When a Nb5Se2S2(001) slab (#12) (sites: 1) is calculated with RPA, on RPBE's structures, the adsorption energy of N in the RPA is 0.65 eV.
When Ba2Sr6Ag (#225) is calculated with r²SCAN+rVV10, the shear modulus is 6 GPa and the Young's modulus is 15 GPa.